Computed values

formula; system; method; remark; result
near-interface V_O, amorphous SiO2 on 1L MoS2; 5.5 Å into the amorphous SiO2 from interface 2, at a site bonded to 2 Si; TASK; "one site in one model; not converged with the cell's size; the same calculation in HSE06 missed its lab check"; effective correlation energy U (charge +1) -1.53 eV
hydrogen interstitial near the interface between orthorhombic HfO2(100) and amorphous Al2O3; 3.5 Å into the amorphous Al2O3 from interface 1, bonded to 1 O at charge +1, bonded to 2 Al at charge -1; HISS; "one site in one model; its depth differs with its charge; the same calculation in HSE06 missed its lab check"; effective correlation energy U (charge 0) -3.41 eV
O interstitial defect near the Al2O3–Al0.25Ga0.75N(0001) interface; 0.5 Å into the Al0.25Ga0.75N from interface 1, the Ga face, (0001), of Al0.25Ga0.75N against Al2O3, bonded to 1 Al + 3 Ga at charge +2, bonded to 1 Al + 2 Ga at charge -2; HISS; "one site in one model; includes a wider rearrangement of the stack; the defect moves or rebonds away from this site; the same calculation in HSE06 missed its lab check"; effective correlation energy U (charge +1) 0.60 eV
near-interface N_O in an a-Al2O3/a-InGaZnO4 stack; 5.2 Å into the amorphous Al2O3 from interface 2, at a site bonded to 3 Al; HSE06; "one site in one model; includes a wider rearrangement of the stack; not converged with the cell's size; an unsure charge correction; this method missed its lab check"; effective correlation energy U (charge +2) 0.38 eV
Ga substituting for As near the pseudomorphic In0.5Ga0.5As/InP(001) interface; 6.7 Å into the In0.5Ga0.5As from interface 1, at a site bonded to 2 Ga + 2 In; r2SCAN; "one site in one model; the same calculation in HSE06 missed its lab check"; effective correlation energy U (charge -1) 0.33 eV
interstitial C near the interface of Al2O3 on 4H-SiC(0001); 5.4 Å into the 4H-SiC from interface 2, the C face, (000-1), of 4H-SiC against Al2O3, bonded to 1 C + 2 Si at charge +2, bonded to 4 Si at charge -2; TASK; "one site in one model; its depth differs with its charge; the same calculation in HSE06 missed its lab check"; "effective correlation energy U (charge +1) 0.66 eV; effective correlation energy U (charge 0) 0.94 eV"
interstitial C near the a-Al2O3/a-InGaZn4O7 interface; 1.3 Å into the amorphous Al2O3 from interface 2, bonded to 2 O + 1 Zn at charge +2, bonded to 1 Al + 1 In + 2 O at charge 0; HISS; "one site in one model; includes a wider rearrangement of the stack; not converged with the cell's size; its depth differs with its charge; the same calculation in HSE06 missed its lab check"; effective correlation energy U (charge +1) -0.53 eV
C_i near the nitrided SiO2/4H-SiC(11-20) interface; 0.9 Å into the 4H-SiC from interface 2, bonded to 1 O at charge +2, bonded to 1 N + 3 Si at charge -2; TASK; "one site in one model; not converged with the cell's size; its depth differs with its charge; the same calculation in HSE06 missed its lab check"; effective correlation energy U (charge +1) 0.34 eV
interstitial K near the Si(001)/Si4O5N2 interface; 0.3 Å into the Si from interface 2, bonded to 1 H + 2 N + 6 O at charge +1, bonded to 1 H + 2 N + 2 O + 2 Si at charge -1; HSE06; "one site in one model; includes a wider rearrangement of the stack; its depth differs with its charge; this method missed its lab check"; effective correlation energy U (charge 0) -2.11 eV
near-interface V_W in a-HfO2/1L WSe2; 3.2 Å into the monolayer WSe2 from interface 2, at a site bonded to 6 Se; r2SCAN+rVV10; "one site in one model; the same calculation in HSE06 missed its lab check"; effective correlation energy U (charge +1) 0.36 eV
N_O in amorphous In-Ga-Zn-O (In:Ga:Zn = 1:4:1); mean over 6 sites with 3 Ga around the replaced O; HSE06; "a learned potential made the glass; not checked against measurements, and a related check on crystals missed; a single hole may be bound too weakly"; effective correlation energy U -0.38 eV
interstitial H near the interfaces of Hf0.5Zr0.5O2 on an interfacial SiO2 layer on Si(001); 0.6 Å into the amorphous SiO2 from interface 2, the first interface of SiO2 with Hf0.5Zr0.5O2, bonded to 1 O at charge +1, bonded to 1 Hf at charge -1; HSE06; "one site in one model; the H stays a proton, with its electrons on the stack's own atoms; its depth differs with its charge; this method missed its lab check"; effective correlation energy U (charge 0) -1.69 eV